Calculations on YTaBr₇Cl in P1, triclinic (-2.4% biaxial strain in the (100) plane) with LDA yield a volume of 27.4 Å^3/atom.
With GGA-PBEsol, we obtain for ReFePt₂ in Pmmm, orthorhombic (remark: not the ground state) a net magnetic moment μ of 0.00 μB/atom.